DFT results

Ca₄Al₆PoO₁₂ in I-43m / r2SCAN shifted to the HSE06 gap / refractive index n (λ → ∞) 1.75 / electronic dielectric constant 3.06 / refractive index n (λ = 589 nm) 1.80 / V-number 20 / direct-transition absorption onset at α = 1 × 10⁴ cm⁻¹ 3.72 eV / theoretical absorption threshold measured from the band-gap energy 0.03 eV